Calculated properties

low-density amorphous structure of InGaZnO4 at 5.53 grams per cubic centimetre, Zn atom (bonded to 4 O; 3.75 Å from the defect) at interstitial H (charge -1; as a hydroxyl; nearest metals Ga at 2.6 Å, Ga at 2.7 Å, Zn at 2.8 Å, In at 2.9 Å and In at 3.0 Å) by HSE06 on r2SCAN geometries (remark: such values missed their lab check; a learned potential made the glass; metals trap two of the electrons, and in HSE06 such forms are almost never as stable as charge +1; includes a lasting rearrangement of the glass) → zinc-67 quadrupolar coupling C_Q 45.5 MHz